Calculated properties

Q: What does r²SCAN+rVV10 give for the Wulff shape of polar orthorhombic (Pca21) HfO2 (polar axis c, bare, built from the faces (001), (010), (011), (100), (101), (110), (111)) (remark: not checked against measurements)?
A: The area share of the (111) faces is 84 %, the area share of the (100) faces is 7 %, the area share of the (010) faces is 4 %, the area share of the (001) faces is 2 %, the area share of the (110) faces is 0.0 % and the area share of the (011) faces is 3 %.